Ni2NbSn in Fm-3m
functional: r²SCAN
compressional wave velocity vp: 5.17 km/s
shear wave velocity: 2.23 km/s
Debye temp.: 298 K
measured: Debye temperature 206 K (Heusler)

orthorhombic calcium metastannate in Pnma
functional: r2SCAN0
bulk modulus B0: 182 GPa
measured: bulk modulus 163 GPa (GdFeO3-type perovskite, isothermal, from high-pressure compression)